Sc$_2$Co$_{17}$ (#166) was studied in r2SCAN meta-GGA, where its saturation magnetisation μ_0M_s equals 1.45 T and its spin polarization P at the Fermi energy equals -63 %.